DFT results

monoclinic CoGa2Br6Cl2 (C2/m, monoclinic)
functional: r2SCAN+U+rVV10
mean Bader effective charge QB of Co: 1.19 e
mean Bader effective charge QB of Ga: 1.46 e
mean Bader effective charge QB of Br: -0.48 e
mean Bader effective charge QB of Cl: -0.61 e

orthorhombic Sc6Zn5Ga (Cmmm, orthorhombic)
functional: r²SCAN
mean Bader effective charge QB of Sc: 1.44 e
mean Bader effective charge QB of Zn: -1.39 e
mean Bader effective charge QB of Ga: -1.69 e

Zr3Pd2N (Cmmm)
functional: r²SCAN
mean Bader effective charge QB of Zr: 1.48 e
mean Bader effective charge QB of Pd: -1.25 e
mean Bader effective charge QB of N: -1.95 e

monoclinic Ca2RhF8 (C2/m, monoclinic)
functional: r²SCAN
mean Bader effective charge QB of Ca: 1.71 e
mean Bader effective charge QB of Rh: 2.05 e
mean Bader effective charge QB of F: -0.68 e